First-principles data

LiMnWCl<sub>6</sub> in P312, No. 149 / r²SCAN+U (remark: the magnetic order is undecided) / energy by which FM order is favored over the best competing order: -8 meV per magnetic atom
Cr<sub>2</sub>OSe<sub>2</sub> in I4/mmm, No. 139 / r²SCAN+rVV10 / energy by which FM order is favored over the best competing order: -265 meV per magnetic atom
VMoO4F2 in P-1 / r²SCAN+rVV10 / energy by which FM order is favored over the best competing order: -31.7 meV per magnetic atom
K<sub>2</sub>CoO<sub>2</sub> in Cmcm, No. 63 / r²SCAN+rVV10 / energy by which FM order is favored over the best competing order: -170 meV per magnetic atom
Fe<sub>3</sub>O<sub>2</sub>(SO<sub>4</sub>)<sub>2</sub> in P-1, No. 2 / r2SCAN meta-GGA / energy by which FM order is favored over the best competing order: -149 meV per magnetic atom
Co2PtBe2 in I4/mmm / r2SCAN meta-GGA (remark: the magnetic order is undecided) / energy by which FM order is favored over the best competing order: 3 meV per magnetic atom
Rb<sub>2</sub>CuFeO<sub>4</sub> in I-4, No. 82 / GGA-PBE / energy by which FM order is favored over the best competing order: 52.3 meV per magnetic atom
TlReOCl<sub>5</sub> in Cc, No. 9 / r²SCAN+rVV10 / energy by which FM order is favored over the best competing order: -6 meV per magnetic atom